DFT results

Formula; Case; Theory; Remark; Result
amorphous HfO2 surface with an OH density of 6.7 nm⁻²; "reaction O-H* + GaCl3 → O-GaCl2* + HCl at a full inhibitor layer of (dimethylamino)trimethylsilane (bound by SiMe3(NMe2) + H* → SiC3H9* + C2H7N; 2.5 per nm²), in-plane cell area 1.19 nm²"; optB88-vdW//r²SCAN+rVV10; "not checked against measurements; from a constrained structure, not a true saddle; one patch of a glass that a learned potential made; the top may be a constrained point on the way into the layer"; "ΔE_TS (vs. separated reactants) -0.46 eV; ΔE_TS, inhibited minus uninhibited surface, each at its best site 0.63 eV"
W(110) with a (2×1) overlayer of 0.5 ML O in threefold hollow sites; "reaction MoO2Cl2 → MoO2Cl* + Cl* at a full inhibitor layer of aniline (bound by aniline → C6H6N* + ½ H2; 3.5 per nm²), less one molecule per cell,, in-plane cell area 1.70 nm²"; r²SCAN+rVV10; "not checked against measurements; an unconfirmed saddle"; "ΔE_TS (vs. separated reactants) -2.14 eV; activation barrier relative to the adsorbed state 0.56 eV; ΔE_TS, inhibited minus uninhibited surface, each at its best site 0.12 eV"
OH-terminated a-MoO3 (4.1 OH/nm²) as a model for molybdenum native oxide; "reaction Ru(tmm)(CO)3 → Ru(tmm)(CO)2* + CO (Ru(tmm)(CO)3 = tricarbonyl(trimethylenemethane)ruthenium) at a full inhibitor layer of ethanol (bound by EtOH + OH* → C2H5O* + H2O; 3.4 per nm²), less one molecule per cell,, in-plane cell area 1.46 nm²"; HSE06-D3(BJ)//r²SCAN+rVV10; "not checked against measurements; from a constrained structure, not a true saddle; one patch of a glass that a learned potential made"; "ΔE_TS (vs. separated reactants) 0.98 eV; activation barrier relative to the adsorbed state 1.77 eV; ΔE_TS, inhibited minus uninhibited surface, each at its best site -0.06 eV"
bare Cu(111) surface; "reaction [C6H6N]* + RuCpEt(CO)2 → Et* + [C6H6N]Ru(C5H5)(CO)2 (RuCpEt(CO)2 = dicarbonyl(cyclopentadienyl)(ethyl)ruthenium) at a full inhibitor layer of aniline (bound by aniline → C6H6N* + ½ H2; 5.4 per nm²), in-plane cell area 1.48 nm²"; optB88-vdW//r²SCAN+rVV10; "not checked against measurements; a surface atom is drawn up, over an unknown barrier; an inhibitor lifts off the surface, over an unknown barrier; from a constrained structure, not a true saddle"; "ΔE_TS (vs. separated reactants) 2.48 eV; activation barrier relative to the adsorbed state 3.11 eV"
clean CoSi2(111) whose top three atomic planes are Si, Co and Si, in that order; reaction Mo(CO)6 → Mo(CO)5* + CO*, in-plane cell area 1.10 nm²; optB88-vdW//r²SCAN+rVV10; "r2SCAN+rVV10 missed its lab check on barriers; a higher saddle may lie on the way; other bonds change too"; ΔE_TS (vs. separated reactants) -0.07 eV
bare TiN(100); "reaction [C6H6N]* + LaCp3 → C5H5* + [C6H6N]La(C5H5)2 (LaCp3 = tris(cyclopentadienyl)lanthanum) at a full inhibitor layer of aniline (bound by aniline → C6H6N* + ½ H2; 4.5 per nm²), 1.78 nm² cell"; optB88-vdW//r²SCAN+rVV10; "not checked against measurements; an inhibitor lifts off the surface, over an unknown barrier; from a constrained structure, not a true saddle; its electronic state is in doubt"; "ΔE_TS (vs. separated reactants) 2.09 eV; activation barrier relative to the adsorbed state 3.08 eV"
amorphous Al2O3 surface with an OH density of 7.2 nm⁻²; "reaction O-H* + InCp → O-In* + CpH (InCp = (cyclopentadienyl)indium) at a full inhibitor layer of aniline (bound by aniline + OH* → C6H6N* + H2O; 4.5 per nm²), less one molecule per cell,, in-plane cell area 1.11 nm²"; HSE06-D3(BJ)//r²SCAN+rVV10; "not checked against measurements; one patch of a glass that a learned potential made; the slab has a lower form"; "ΔE_TS (vs. separated reactants) 0.52 eV; activation barrier relative to the adsorbed state 1.01 eV; ΔE_TS, inhibited minus uninhibited surface, each at its best site 0.66 eV; reaction energy to the adsorbed products, relative to the separated reactants -0.99 eV; reaction energy from the separated reactants to the separated products -0.57 eV"
bare Mo(110); "reaction ZnEt2 → C4H9Zn* + H* (by C-H scission; ZnEt2 = diethylzinc) at a full inhibitor layer of butanethiol (bound by BuSH → C4H9S* + ½ H2; 5.9 per nm²), less one molecule per cell,, 1.54 nm² cell"; r²SCAN+rVV10; "not checked against measurements; other bonds change too; the top may be a constrained point on the way into the layer"; "ΔE_TS (vs. separated reactants) -0.37 eV; ΔE_TS, inhibited minus uninhibited surface, each at its best site 1.35 eV"
pristine NiSi(010) in the Pnma setting, where b is the smallest lattice parameter; "reaction Ru(tmm)(CO)3 → Ru(tmm)(CO)2* + CO* (Ru(tmm)(CO)3 = tricarbonyl(trimethylenemethane)ruthenium) at a full inhibitor layer of butanethiol (bound by BuSH → C4H9S* + H*; 4.4 per nm²), in-plane cell area 1.13 nm²"; rev-vdW-DF2//r²SCAN+rVV10; "not checked against measurements; the slab has a lower form"; "ΔE_TS (vs. separated reactants) 1.70 eV; activation barrier relative to the adsorbed state 2.19 eV; ΔE_TS, inhibited minus uninhibited surface, each at its best site 2.85 eV; reaction energy to the adsorbed products, relative to the separated reactants 1.36 eV"
bare Ru(0001); "reaction [C8H17O3P]H* + RuO4 → [C8H17O3P]ORuO2(OH)* at a full inhibitor layer of octylphosphonic acid (bound by OctPO3H2 → PC8H18O3* + ½ H2; 5.7 per nm²), 1.57 nm² cell"; optB88-vdW//r²SCAN+rVV10; not checked against measurements; "ΔE_TS (vs. separated reactants) 0.47 eV; activation barrier relative to the adsorbed state 1.43 eV; reaction energy to the adsorbed products, relative to the separated reactants -1.22 eV"
amorphous SiO2 with 4.1 OH per nm²; "reaction O-H* + Ru(tmm)(CO)3 → O-Ru(CO)3(tmm·H)* (Ru(tmm)(CO)3 = tricarbonyl(trimethylenemethane)ruthenium) at a full inhibitor layer of benzoic acid (bound by PhCOOH + OH* → C7H5O2* + H2O; 3.4 per nm²), less one molecule per cell,, 1.45 nm² cell"; HSE06-D3(BJ)//r²SCAN+rVV10; "not checked against measurements; one patch of a glass that a learned potential made; the slab has a lower form"; "ΔE_TS (vs. separated reactants) 1.29 eV; activation barrier relative to the adsorbed state 2.16 eV; ΔE_TS, inhibited minus uninhibited surface, each at its best site 1.17 eV; reaction energy to the adsorbed products, relative to the separated reactants 0.70 eV"
w-CoO(0001) with a bridging OH density of 5.7 × 10¹⁴ cm⁻² (Co native oxide model); "reaction [C2H5O]* + Ru(tmm)(CO)3 → [C2H5O]Ru(tmm)(CO)2* + CO (Ru(tmm)(CO)3 = tricarbonyl(trimethylenemethane)ruthenium) at a full inhibitor layer of ethanol (bound by EtOH + OH* → C2H5O* + H2O; 5.7 per nm²), less one molecule per cell,, in-plane cell area 1.40 nm²"; optB88-vdW//r²SCAN+rVV10; "not checked against measurements; from a constrained structure, not a true saddle; other bonds change too; this method nearly closes the oxide's gap"; "ΔE_TS (vs. separated reactants) 2.72 eV; activation barrier relative to the adsorbed state 3.20 eV"
bare Pt(111); "reaction Hf(NMe2)4 → Hf(NMe2)3* + NMe2* (Hf(NMe2)4 = tetrakis(dimethylamido)hafnium) at a full inhibitor layer of pyridine (bound by pyridine → C5H4N* + ½ H2; 4.2 per nm²), less one molecule per cell,, 1.67 nm² cell"; optB88-vdW//r²SCAN+rVV10; "not checked against measurements; from a constrained structure, not a true saddle"; "ΔE_TS (vs. separated reactants) 1.52 eV; activation barrier relative to the adsorbed state 2.59 eV; ΔE_TS, inhibited minus uninhibited surface, each at its best site 4.18 eV"